With PET-MAD-S 1.6 (machine-learned potential), we obtain for low cristobalite (silicon(IV) oxide) an E − E(C2/c) of -2.59 meV per atom.